Simulation summary

rhodium bismuth antimonide (RhBiSb) [#14]
functional: r²SCAN+rVV10
net magnetic moment: 0.00 μB per atom

Y3Pt2In3 intermetallic [#189]
functional: r2SCAN
net magnetic moment: 0.00 μB per atom

palladium germanide (Pd3Ge) [#140]
functional: r2SCAN
net magnetic moment: 0.00 μB per atom

RuNb7Si8O32 [I-42m]
functional: PBEsol
net magnetic moment: 0.02 μB per atom